Relaxed structures from a DFT study of the aqueous oxidation of the Si-P bond of SiH2(OH)-PH2 (a cluster model of phosphorus-doped silicon) by H2O2 with F⁻; 3 further explicit waters, its parts already together, multistep oxidation

They can include metastable forms and fragments. Learned potentials proposed many of the starting structures.

The reactants' complex (1 F, 13 H, 6 O, 1 P and 1 Si atoms, charge -1, singlet), relaxed in B3LYP-D4 in a continuum of water:
22
pbc="F F F"
O 1.74 0.648 0.618
Si 1.089 0.958 2.105
P -1.128 1.415 2.105
O -0.522 -0.051 -2.593
O 0.623 -0.908 -2.787
F 1.27 -1.584 -0.409
O -2.464 -1.352 -1.019
O -0.776 -2.531 0.893
O 0.692 2.075 -1.497
H 1.567 -0.271 0.209
H 1.296 -0.201 3.012
H 1.789 2.149 2.642
H -1.479 0.303 1.293
H -1.058 2.342 1.028
H -0.118 0.784 -2.216
H 0.853 -1.205 -1.851
H -1.941 -1.782 -0.306
H -1.791 -0.88 -1.554
H 0.038 -2.182 0.437
H -0.833 -2.034 1.722
H 0.034 2.672 -1.107
H 1.116 1.633 -0.722

The products' complex (1 F, 13 H, 6 O, 1 P and 1 Si atoms, charge -1, singlet), relaxed in B3LYP-D4 in a continuum of water:
22
pbc="F F F"
O -2.161 1.212 1.256
Si -2.331 0.084 0.083
P 1.106 -2.199 -0.988
O 1.707 1.292 0.143
O 1.864 -1.492 0.111
F 0.129 1.57 2.208
O 0.83 -0.951 2.707
O -2.118 0.662 -1.443
O 0.299 1.611 -2.119
H -1.235 1.373 1.648
H -3.729 -0.399 0.118
H -1.376 -1.025 0.333
H 0.146 -3.115 -0.527
H 1.927 -2.951 -1.848
H 1.115 1.45 0.928
H -1.223 1.017 -1.705
H 0.393 -1.34 -1.842
H 0.555 -0.01 2.577
H 1.172 -1.214 1.828
H 1.835 0.318 0.134
H 0.254 2.557 -2.323
H 0.839 1.549 -1.281

An intermediate (1 F, 13 H, 6 O, 1 P and 1 Si atoms, charge -1, singlet), relaxed in B3LYP-D4 in a continuum of water:
22
pbc="F F F"
O -1.705 -1.162 0.506
Si -1.999 0.509 0.302
P -2.665 1.217 -1.77
O -0.143 0.611 -0.212
O 0.224 -0.069 -1.436
F 1.112 2.601 -0.249
O 2.245 -1.413 -0.244
O 3.442 1.121 0.161
O 0.533 -2.14 1.703
H -2.5 -1.642 0.779
H -3.445 0.412 0.81
H -1.509 1.474 1.334
H -1.659 2.176 -2.061
H -3.616 2.154 -1.286
H 0.49 1.705 -0.235
H 0.979 -0.632 -1.116
H 1.698 -1.777 0.502
H 2.677 -2.173 -0.662
H 3.08 0.218 0.04
H 2.67 1.707 0.021
H -0.302 -1.808 1.283
H 0.394 -3.09 1.829

An intermediate (1 F, 13 H, 6 O, 1 P and 1 Si atoms, charge -1, singlet), relaxed in B3LYP-D4 in a continuum of water:
22
pbc="F F F"
O 1.011 0.425 -0.675
Si 0.5 -0.805 -1.753
P 2.419 -0.651 -3.199
O -1.208 -0.937 2.511
O -1.171 -2.093 1.648
F -0.952 -0.96 -0.723
O -2.847 1.026 1.448
O -0.846 2.434 0.055
O 1.227 -0.011 2.027
H 1.845 0.837 -0.948
H -0.389 -0.464 -2.898
H 0.837 -2.225 -1.455
H 3.475 -0.671 -2.242
H 2.481 0.757 -3.408
H -0.278 -0.565 2.423
H -1.123 -1.692 0.741
H -2.312 0.287 1.822
H -3.455 0.602 0.824
H -0.209 1.736 -0.206
H -1.561 1.95 0.523
H 1.164 0.165 1.056
H 1.391 0.855 2.431

An intermediate (1 F, 13 H, 6 O, 1 P and 1 Si atoms, charge -1, singlet), relaxed in B3LYP-D4 in a continuum of water:
22
pbc="F F F"
O 1.044 -1.729 2.993
Si -0.373 -1.189 3.57
P 1.724 -0.42 0.216
O -0.756 1.65 -0.062
O -1.747 0.897 -0.788
F -1.606 -1.902 2.759
O -0.994 1.431 -3.286
O -1.732 -1.85 -0.205
O 1.658 1.276 -2.687
H 1.352 -1.344 2.093
H -0.52 -1.616 4.972
H -0.573 0.258 3.359
H 3.101 -0.057 0.199
H 1.875 -1.51 -0.687
H 0.043 1.045 -0.067
H -1.53 1.107 -1.745
H -0.013 1.434 -3.137
H -1.214 2.335 -3.556
H -1.701 -0.887 -0.394
H -1.73 -1.908 0.764
H 1.638 0.834 -1.797
H 2.053 2.145 -2.515
